Calculations on the reaction O-Hf(OEt)3* → O-Hf(OH)(OEt)2* + CH2=CH2 (alkene elimination; following O-H* + Hf(OEt)4 → O-Hf(OEt)3* + EtOH; the grafted Hf is bonded to one O and one OH of the surface) on SiO2(101) surface (α-cristobalite) bearing 4.9 OH/nm² as single silanols (1.63 nm² slab cell) with transition-state theory on r2SCAN+rVV10 (remark: not checked against measurements) yield a log10 of the rate coefficient in s⁻¹ for the barrier crossing out of an intermediate at 100 °C of -14.3, a log10 of the rate coefficient in s⁻¹ for the barrier crossing out of an intermediate at 200 °C of -8.6, a log10 of the rate coefficient in s⁻¹ for the barrier crossing out of an intermediate at 300 °C of -4.8 and a log10 of the rate coefficient in s⁻¹ for the barrier crossing out of an intermediate at 400 °C of -2.1.

With transition-state theory on r2SCAN+rVV10, we obtain for the reaction SiHCl3(g) + H* → SiHCl2* + HCl(g) (exchange with a surface group; the two bonds swap partners) at a surface Si atom on H-covered Si(001)-2×1 (2.36 nm² slab cell) (remark: not checked against measurements) a log10 k_ads→TS (k in s⁻¹) at 800 °C of 3.9.

Calculations on the reaction Si2H6(g) → SiH3* + SiH3* (dissociative adsorption) at the two atoms of one dimer (bare Si and bare Si) on otherwise H-covered Si(001)-2×1, with one Ge atom in the nearest like top site that isn't bonded to the site (2.36 nm² cell) with transition-state theory on r2SCAN+rVV10 (remark: this method missed its lab check on barriers) yield a log10 k_ads→TS (k in s⁻¹) at 800 °C of 10.0 and a log10 k_ads→TS (k in s⁻¹) at 1000 °C of 10.3.